Simulation summary

| Crystal | System | Theory | Remark | Ru 3d5/2 binding energy (referenced to the Fermi level, calibrated to one measured line) [eV] | Ruthenium 3d5/2 core-electron binding energy shift (ΔCEBE) from the same level in the substrate [eV] | Initial-state Ru 3d5/2 chemical shift referenced to the substrate signal [eV] | Final-state contribution to the Ru 3d5/2 core-level shift relative to the substrate peak [eV] |
|---|---|---|---|---|---|---|---|
| pristine ruthenium (0001) substrate | surface Ru atom (bonded to 9 Ru, and to S of the adsorbate; level with the adsorbate-free surface's top heavy atom; one of 2 alike) beside intact adsorbed SF4, adsorption density 0.99 nm⁻² | r2SCAN ΔSCF on r2SCAN+rVV10 geometries | its lab check passed, but had no case like this; at best metastable, as a reacted form is lower | 279.61 | -0.38 | -0.38 | 0.00 |